{"formula": "cubic SrF2", "sg": "Fm-3m", "case": "-2.4% biaxial strain in the (001) plane", "xc": "r2SCAN meta-GGA", "calculated smallest direct gap [eV]": 7.736}
{"formula": "TiSi₂C₃", "sg": "P3m1, #156", "xc": "GW (G0W0@PBE)", "calculated smallest direct gap [eV]": 1.830}
{"formula": "BaClI", "sg": "P4/nmm, #129", "xc": "HSE06@PBE", "calculated smallest direct gap [eV]": 4.504}
{"formula": "CsO3Cl", "sg": "R3m", "case": "on the lattice of RbO3Cl", "xc": "B3LYP", "calculated smallest direct gap [eV]": 7.069}